[HSE12] GaCa4P (P4/mmm): incompressibility = 36 GPa
[GGA-PBEsol] Ni2Co2Fe (10-11) (R-3m), film thickness 6.4 Å: nearest-neighbor distance averaged over all atoms = 2.387 Å, height difference between the highest and lowest nuclei in the film = 5.677 Å, minimum distance between any two atoms = 2.353 Å
[r²SCAN] Sr3Al2Ge4 (C2/m): formation energy per atom = -0.59 eV/atom
[LDA] Au7Pd2 (P-31m), indium substituting for gold (next to 6 Au and 6 Pd), 1 of 21 replaced (remark: doubtful): average DOS within approximately ±0.4 eV of the Fermi level = 0.342 states/eV per atom
[HSE] Zn3Cd2S5 (Cm): theoretical band gap = 2.63 eV
[OFR2] Mo10Si5P (C2), neutral Si-on-Mo antisite (6-fold site), 32-atom cell, from the pure elements (remark: doubtful: it includes the strain energy of another functional's geometry): E_form = 0.77 eV
[r²SCAN] Zr6PtSb2 (P31m), Bi substituting for Sb, 1 in 12: lattice parameter a = 7.857 Å, lattice constant c = 3.714 Å, avg. dopant–NN distance (9 neighbors) = 3.050 Å, relative change in volume per atom = 0.277 %
[r²SCAN] VTa2O6 (11-20) (P-31m), film thickness 5.2 Å: theoretical band gap = 0.00 eV